## amorphous In-Zn oxide (In:Zn = 1:5), O atom (bonded to 4 Zn; 2.55 Å from the defect) at an O vacancy with one H 2.7 Å away (charge -1; as H on metal; the missing O was bonded to 4 Zn; the metals nearest to the vacant site are Zn at 1.6 Å, Zn at 1.7 Å, Zn at 1.7 Å, Zn at 2.8 Å and Zn at 3.1 Å)
HSE06 on r2SCAN geometries results
remark: such values missed their lab check; a learned potential made the glass; metals trap two of the electrons, and in HSE06 such forms are almost never as stable as charge +1
C_Q(¹⁷O): 2.33 MHz

## argutite (GeO2), substitutional Ir on the Ge site, total spin moment of 2 μB in the +1 charge state and 1 μB in the 0 charge state
HISS results
remark: this method missed its lab check
ε(0/+) − Ev: 1.81 eV
Ec − ε(0/+): 3.23 eV

## low-cristobalite SiO2(101) (single-silanol coverage: 4.9 nm⁻²), band of the C-C stretch of CH bonded to two C and Hf (mixed with the bend of CH bonded to two C and Hf; the 2nd highest in wavenumber of 3 such; 6 modes per cell) at the reacting site after the step O-H* + Hf(MeCp)2Me(OMe) → O-Hf(MeCp)2Me* + MeOH, 1.6 nm² supercell
GGA-PBEsol results
remark: the product may have lower forms
mean bond length ⟨r⟩ of the stretching bonds: 1.419 angstrom

## WSi2 (C11b), (112)[1-10] symmetric tilt GB, Ti on W site, most compressed W substitutional site, solute coverage 1/0.82 nm⁻²
r²SCAN results
remark: not checked against measurements
segregation energy E_seg (zero: solute substituting in bulk WSi2, negative: bound): -0.03 eV